First-principles data

According to HISS, an O dangling bond with two Hf back bonds close to the interface of amorphous HfO2 on monolayer MoS2 (1.4 Å into the amorphous HfO2 from interface 2, total charge +1, reaction: O-H + H on an anion → bare O + H2) (remark: one path at one site in one model; not checked against measurements) has an energy of the initial state relative to the neutral dangling bond alone, H2 in the gas and a hole at the valence edge of monolayer MoS2 of -5.74 eV.